Simulation summary

We ran r2SCAN+SOC on Ca2HfZrN4 [P2/m] (remark: The undoped crystal's own electrons and holes change the coefficient by 10 μV/K or more up to 10¹⁸ per cm³ at 900 K, and the second set's often at heavier doping and lower temperature too. Those values hang on the gap, and on giving electrons and holes the same relaxation time. r2SCAN usually makes a gap too narrow. HSE06 gives these bands a gap of 1.37 eV) and found that its intrinsic thermopower at 600 K is -249 μV K⁻¹ and its intrinsic thermopower at 900 K is -204 μV K⁻¹.